Calculated properties

r²SCAN predicts that PdPtAgGa in I4/mmm (+2% biaxial strain in the (001) plane, other dimensions held) has a lowest optical phonon at the zone centre (negative if imaginary) of 70.38 cm⁻¹. HSE gives pentacopper silicide in P-62m (-3% uniaxial strain along [11-20], other dimensions held) a lowest optical phonon at the zone centre (negative if imaginary) of 102.1 cm⁻¹. r²SCAN predicts that SrW2O6 in C2/m (-1.5% biaxial strain in the (001) plane, other dimensions held) has a lowest optical phonon at the zone centre (negative if imaginary) of 108.0 cm⁻¹. r²SCAN gives Ba2MgIn3 in Cm (+0.75% biaxial strain in the (001) plane) a lowest optical phonon at the zone centre (negative if imaginary) of 56.20 cm⁻¹. GGA-PBEsol predicts that VSn in R-3m (on the lattice of SiSn) has a lowest optical phonon at the zone centre (negative if imaginary) of -115.6 cm⁻¹. GGA-PBEsol gives CsRb3Sr2Ca2As4 in Fmm2 a lowest optical phonon at the zone centre (negative if imaginary) of 28.45 cm⁻¹. r²SCAN predicts that NbVB8 in C2/m has a lowest optical phonon at the zone centre (negative if imaginary) of 229.0 cm⁻¹. MACE-MPA-0+D3(BJ) (machine-learned potential) predicts that Ba2LaTaS6 in R-3 has a lowest optical phonon at the zone centre (negative if imaginary) of 36.75 cm⁻¹. DFT-LDA predicts that Y2SnS4 in C2/m has a lowest optical phonon at the zone centre (negative if imaginary) of 50.10 cm⁻¹. EAM (force field) predicts that Fe2Co in P-3m1 (+3% biaxial strain in the (0001) plane) has a lowest optical phonon at the zone centre (negative if imaginary) of 130.8 cm⁻¹. rVV10 gives ReSSe in C2/m a lowest optical phonon at the zone centre (negative if imaginary) of -225.7 cm⁻¹. HISS predicts that LiAgGa2S4 in I-42m (+2.4% biaxial strain in the (001) plane, other dimensions held) has a lowest optical phonon at the zone centre (negative if imaginary) of 66.02 cm⁻¹. rVV10 predicts that Sn3MgO4 in Amm2 has a lowest optical phonon at the zone centre (negative if imaginary) of 74.12 cm⁻¹. PET-OMat-S (machine-learned potential) predicts that Al2B6N5P3 in P3m1 has a lowest optical phonon at the zone centre (negative if imaginary) of 85.34 cm⁻¹. r²SCAN gives Ag2SI4 in I4/m a lowest optical phonon at the zone centre (negative if imaginary) of 32.33 cm⁻¹, a mean electronic relative permittivity of 6.626 and a long-wavelength refractive index (mean over directions) of 2.574. r²SCAN predicts that Be2Hg4TeSe5 in Cm has a lowest optical phonon at the zone centre (negative if imaginary) of 24.49 cm⁻¹.